Calculated properties

Within r2SCAN+rVV10, the reaction SiH3Cl(g) → SiH2Cl* + H* (dissociative adsorption) at the two atoms of one dimer (bare Si and bare Si) on (2×1)-reconstructed Si(001) slab with the remaining surface sites capped by Cl atoms (calculated in a cell of 2.36 square nanometers) (remark: so low a frequency is only rough) is found to have a lower bound on the imaginary frequency of the transition state of 106 1/cm.